Calculated properties

Compound	Method	Remark	ΔE_form [eV per atom]
melt-quenched amorphous Ge₁₄As₂₇S₅₉	r²SCAN+D3	a learned potential made the glass	-0.156
amorphous Sb19Te81	r²SCAN+D3	a learned potential made the glass	0.0495
melt-quenched amorphous Ge₃₂Sb₂₁Te₄₇	r²SCAN+D3	a learned potential made the glass	0.0475
melt-quenched amorphous (SiO₂)₀.₆₉₅(La₂O₃)₀.₂₂(TiO₂)₀.₀₈₅	DFT-r2SCAN	a learned potential made the glass	-3.237
amorphous As10Si5Te45Se40	r²SCAN+D3	a learned potential made the glass	0.000699
melt-quenched amorphous Si₁₈Sb₇Se₇₅	r²SCAN+D3	a learned potential made the glass	-0.232
melt-quenched amorphous (SiO₂)₀.₆₃(Y₂O₃)₀.₂₃₃(Al₂O₃)₀.₁₃₇	DFT-r2SCAN	a learned potential made the glass	-3.261
melt-quenched amorphous Ge₆As₂₇Te₅₄.₉Se₁₂.₁	r²SCAN+D3	a learned potential made the glass	0.0700